Computed values

formula	symmetry	case	functional	remark	result
YPd7Si2	I4/mmm	(100) surface, 8.0 Å film	r2SCAN+D3(BJ)	-	density of states within about 0.2 eV of the Fermi energy 0.417 states/eV per atom
UPt3	P63/mmc	(0001) surface, 5.0 Å film	PBEsol	-	density of states within about 0.2 eV of the Fermi energy 1.871 states/eV per atom; spin polarisation near the Fermi level 82.20 %; largest single-site spin moment (m<sub>max</sub>) 1.462 μ_B
Pd<sub>2</sub>PtCo<sub>3</sub>	C2/m	-	r2SCAN+rVV10	-	density of states within about 0.2 eV of the Fermi energy 0.882 states/eV per atom; spin polarisation near the Fermi level -71.41 %; largest single-site spin moment (m<sub>max</sub>) 2.136 μ_B
ThCr2Si2-type Co<sub>2</sub>NdP<sub>2</sub> (101)	-	3.5 Å film	PBEsol	doubtful: the cells may be in different spin or electronic states, so their differences needn't come from the stated change	density of states within about 0.2 eV of the Fermi energy 1.845 states/eV per atom; spin polarisation near the Fermi level 79.11 %
MgTi2C	R3m	-	v2-sregTM	-	density of states within about 0.2 eV of the Fermi energy 0.678 states/eV per atom; average Fermi velocity 2.857 10⁵ m/s
Ga<sub>2</sub>AuPt<sub>2</sub> (100)	P4/mbm	7.4 Å film	PBEsol	-	density of states within about 0.2 eV of the Fermi energy 0.339 states/eV per atom
Ti6CoCu5	C2/m	(001) surface, 12.6 Å film	PBEsol	-	density of states within about 0.2 eV of the Fermi energy 1.236 states/eV per atom; spin polarisation near the Fermi level 0.10 %; largest single-site spin moment (m<sub>max</sub>) 0.283 μ_B
Ni<sub>3</sub>Pt (100)	I4/mmm	7.2 Å film	PBEsol	-	density of states within about 0.2 eV of the Fermi energy 1.685 states/eV per atom; spin polarisation near the Fermi level -69.73 %; largest single-site spin moment (m<sub>max</sub>) 0.768 μ_B
AlCo<sub>3</sub>Zr<sub>2</sub> (10-10)	P6<sub>3</sub>/mmc	4.4 Å film	HSE03	-	density of states within about 0.2 eV of the Fermi energy 0.522 states/eV per atom; spin polarisation near the Fermi level 38.47 %; largest single-site spin moment (m<sub>max</sub>) 2.013 μ_B
NbTe<sub>3</sub>	Cmcm	sheet, 1 layer	r2SCAN+D3(BJ)	-	density of states within about 0.2 eV of the Fermi energy 0.446 states/eV per atom
CoZr<sub>2</sub>Si	Pmc2<sub>1</sub>	-	r2SCAN+rVV10	-	density of states within about 0.2 eV of the Fermi energy 0.901 states/eV per atom
Ni3Sn-type AlLa<sub>3</sub> (0001)	P6<sub>3</sub>/mmc	10.7 Å film	r2SCAN	-	density of states within about 0.2 eV of the Fermi energy 1.020 states/eV per atom
PtCuAl	P-3m1	-	rev-vdW-DF2	-	density of states within about 0.2 eV of the Fermi energy 0.308 states/eV per atom
InPtSr (001)	P2<sub>1</sub>3	3.5 Å film	r2SCAN+SOC	-	density of states within about 0.2 eV of the Fermi energy 0.893 states/eV per atom
Co<sub>3</sub>Mo<sub>2</sub>Si<sub>4</sub> (010)	Imm2	11.6 Å film	PBEsol	-	density of states within about 0.2 eV of the Fermi energy 0.408 states/eV per atom
Ga<sub>3</sub>FeLa<sub>3</sub>Ge<sub>2</sub> (10-10)	P-62m	18.5 Å film	r2SCAN	-	density of states within about 0.2 eV of the Fermi energy 0.308 states/eV per atom
Ti<sub>5</sub>Sb<sub>3</sub> (101)	I4/mcm	7.2 Å film	LDA	-	density of states within about 0.2 eV of the Fermi energy 1.174 states/eV per atom
Al<sub>2</sub>CuAg<sub>2</sub>	R-3m	-	LDA	-	density of states within about 0.2 eV of the Fermi energy 0.302 states/eV per atom
L12 NiFe<sub>3</sub> (111)	-	4.0 Å film	PBEsol	-	density of states within about 0.2 eV of the Fermi energy 1.129 states/eV per atom; spin polarisation near the Fermi level -72.40 %; largest single-site spin moment (m<sub>max</sub>) 2.675 μ_B
CuZr<sub>4</sub>Sc (101)	P4/mmm	12.3 Å film	vdW-DF3-opt1	-	density of states within about 0.2 eV of the Fermi energy 1.248 states/eV per atom
YCu3P2	P-3m1	-	r2SCAN	-	density of states within about 0.2 eV of the Fermi energy 0.064 states/eV per atom
Sn<sub>2</sub>Ir<sub>2</sub>Mg	-	(10-10) film, about 12 Å thick (on the ordered crystal's own axes)	optB86b-vdW	-	density of states within about 0.2 eV of the Fermi energy 0.483 states/eV per atom
YPo (001)	Fm-3m	12.5 Å film	r2SCAN	-	density of states within about 0.2 eV of the Fermi energy 0.627 states/eV per atom
ZrLiSe<sub>2</sub>	-	(11-20) film, about 11 Å thick	MGGAC	-	density of states within about 0.2 eV of the Fermi energy 0.323 states/eV per atom
PdCoTiZr	P4mm	-	HSE06	-	density of states within about 0.2 eV of the Fermi energy 0.688 states/eV per atom; average Fermi velocity 2.917 10⁵ m/s
VHf<sub>2</sub>N<sub>3</sub> (10-10)	P-3m1	5.4 Å film	optB88-vdW	doubtful	density of states within about 0.2 eV of the Fermi energy 0.403 states/eV per atom
Au<sub>4</sub>Er	I4/m	-	PBEsol+U	-	density of states within about 0.2 eV of the Fermi energy 0.281 states/eV per atom; spin polarisation near the Fermi level -7.76 %; largest single-site spin moment (m<sub>max</sub>) 3.021 μ_B
HfSc<sub>2</sub>P<sub>2</sub> (101)	P4/mbm	12.7 Å film	mBEEF	-	density of states within about 0.2 eV of the Fermi energy 0.772 states/eV per atom
Cu<sub>6</sub>Ag (110)	Immm	8.4 Å film	LDA	-	density of states within about 0.2 eV of the Fermi energy 0.319 states/eV per atom
MgHfNiZn	F-43m	(110) surface, 6.7 Å film	LDA	-	density of states within about 0.2 eV of the Fermi energy 0.839 states/eV per atom
Ru<sub>5</sub>NbTa<sub>2</sub>Ti<sub>2</sub> (110)	P4/mmm	8.6 Å film	HSE06	-	density of states within about 0.2 eV of the Fermi energy 0.462 states/eV per atom
Al<sub>2</sub>YbGe<sub>2</sub>	P-3m1	-	MGGAC	-	density of states within about 0.2 eV of the Fermi energy 0.048 states/eV per atom